- Hf3Zr2MnGaSb2 in Amm2: rev-vdW-DF2 magnetic moment 0.35 μB/atom
- RhIrW2, (110)-oriented film, about 8 Å thick, with Co for the outermost Rh: DFT-r2SCAN (remark: doubtful: the cell isn't fully relaxed) magnetic moment 0.16 μB/atom
- Cd2Re3Mn3Ge4 in Cmmm, orthorhombic: DFT-PBEsol magnetic moment 0.62 μB/atom
- CoRu4, (0001)-oriented film, about 11 Å thick ({111} on the underlying cubic axes): PBEsol+SOC (remark: doubtful) magnetic moment 0.22 μB/atom
- Ni2PtCo3(0 0 1) surface in I4_1/amd, tetragonal, 15.8 Å film: SOGGA magnetic moment 1.17 μB/atom
- CeTeF in P4/nmm: DFT-PBEsol magnetic moment 0.33 μB/atom
- MgNi5 in Cmmm: DFT-HSE06 magnetic moment 0.55 μB/atom
- Al3NiCoIr(0 1 0) surface in Amm2, orthorhombic, 6.2 Å film: DFT-r2SCAN magnetic moment 0.23 μB/atom
- FeCoB2 in P21/c: DFT-PBEsol magnetic moment 0.24 μB/atom
- GaNi3Pt4(1 0 0) surface in I4/mmm, tetragonal, 7.7 Å film: DFT-PBEsol magnetic moment 0.27 μB/atom
- Ni2CuGeO6 in R3, rhombohedral: DFT-HSE06 (remark: doubtful) magnetic moment 0.30 μB/atom
- VCa2O4, (010)-oriented film, about 14 Å thick (on the ordered crystal's own axes), with Mg for the outermost Ca: HSE12s magnetic moment 0.14 μB/atom
- AlMnTe4 in P2/m, monoclinic: optB88-vdW magnetic moment 0.46 μB/atom
- Fe2Ni7 in P-31m, (0001) surface, 6.0 Å film: DFT-HSE06 (remark: doubtful: the cells may be in different spin or electronic states, so their differences needn't come from the stated change) magnetic moment 1.41 μB/atom
- RhCo2Ni2Al5 in P4/mmm, (110) surface, 4.0 Å film: DFT-PBEsol (remark: doubtful) magnetic moment 0.11 μB/atom
- Ni2UP2 in I4/mmm, tetragonal: DFT-r2SCAN magnetic moment 0.50 μB/atom